Calculated properties

Within SevenNet-l3i5 (machine-learned potential), CsRb3Br4F4 (space group Amm2) is found to have a Hill shear modulus of 6.58 GPa, a Young's modulus (Voigt–Reuss–Hill average) of 17.39 GPa, a largest normal-mode wavenumber at the simulation cell's Brillouin-zone center of 293.7 1/cm, an energy of mixing ΔE<sub>mix</sub> (reference states: RbBrF and CsBrF, both in space group I4/mmm) of 3.913 meV per atom, a Poisson's ratio (Voigt–Reuss–Hill average) of 0.320 and a longitudinal wave velocity of the polycrystalline aggregate of 2.610 km s⁻¹.